Q: What does derived from HSE06, and from the study of self-trapping (r2SCAN, with the carrier's self-interaction removed), with any spin-orbit correction give for rhombohedral BiSc3O6 (R-3, no. 148)?
A: The calculated E_g (incl. any SOC shift) − STH level depth is 1.72 eV.

Task: estimate the derived from HSE06, and from the study of self-trapping (r2SCAN, with the carrier's self-interaction removed), with any spin-orbit correction result for orthorhombic Ba2WO5 (Pnma, no. 62).
Answer: calculated E_g (incl. any SOC shift) − STH level depth 1.92 eV

Q: What does derived from HSE06, and from the study of self-trapping (r2SCAN, with the carrier's self-interaction removed), with any spin-orbit correction give for Zr3SnO8 (P2)?
A: The calculated E_g (incl. any SOC shift) − STH level depth is 3.26 eV.

Q: What does derived from HSE06, and from the study of self-trapping (r2SCAN, with the carrier's self-interaction removed), with any spin-orbit correction give for Bi3InTa4O16 (P2)?
A: The calculated E_g (incl. any SOC shift) − STH level depth is 2.06 eV.

Q: What does derived from HSE06, and from the study of self-trapping (r2SCAN+rVV10, with the carrier's self-interaction removed), with any spin-orbit correction give for BaNd2ZnO5 (I4/mcm) (remark: 4f levels left out)?
A: The calculated E_g (incl. any SOC shift) − STH level depth is 3.30 eV.

Task: estimate the derived from HSE06, and from the study of self-trapping (r2SCAN, with the carrier's self-interaction removed), with any spin-orbit correction result for tetragonal calcium sulphate (CaSO4) (I41/amd, no. 141).
Answer: calculated E_g (incl. any SOC shift) − STH level depth 5.86 eV

Q: What does derived from HSE06, and from the study of self-trapping (r2SCAN, with the carrier's self-interaction removed), with any spin-orbit correction give for monoclinic AlNbO4 (C2/m)?
A: The calculated E_g (incl. any SOC shift) − STH level depth is 3.35 eV.

Q: What does derived from HSE06, and from the study of self-trapping (r2SCAN+rVV10, with the carrier's self-interaction removed), with any spin-orbit correction give for monoclinic BaZn(SeO3)2 (P21/c, no. 14)?
A: The calculated E_g (incl. any SOC shift) − STH level depth is 3.39 eV.

Q: What does derived from HSE06, and from the study of self-trapping (r2SCAN+rVV10, with the carrier's self-interaction removed), with any spin-orbit correction give for Sr2SnO4 (Pbam)?
A: The calculated E_g (incl. any SOC shift) − STH level depth is 2.54 eV.

Task: estimate the derived from HSE06, and from the study of self-trapping (r2SCAN, with the carrier's self-interaction removed), with any spin-orbit correction result for triclinic Bi14MoO24 (P1, no. 1).
Answer: calculated E_g (incl. any SOC shift) − STH level depth 2.06 eV

Task: estimate the derived from HSE06, and from the study of self-trapping (r2SCAN, with the carrier's self-interaction removed), with any spin-orbit correction result for monoclinic calcium monoaluminate (CaAl2O4) (P21, no. 4).
Answer: calculated E_g (incl. any SOC shift) − STH level depth 3.45 eV

Task: estimate the derived from HSE06, and from the study of self-trapping (r2SCAN+rVV10, with the carrier's self-interaction removed), with any spin-orbit correction result for orthorhombic rubidium tetrathiophosphate (Rb3PS4) (Pnma, no. 62).
Answer: calculated E_g (incl. any SOC shift) − STH level depth 2.68 eV

Q: What does derived from HSE06, and from the study of self-trapping (r2SCAN, with the carrier's self-interaction removed), with any spin-orbit correction give for m-zirconium oxide?
A: The calculated E_g (incl. any SOC shift) − STH level depth is 3.95 eV.

Task: estimate the derived from HSE06, and from the study of self-trapping (r2SCAN, with the carrier's self-interaction removed), with any spin-orbit correction result for monoclinic Ti3SnO8 (P2, no. 3).
Answer: calculated E_g (incl. any SOC shift) − STH level depth 2.29 eV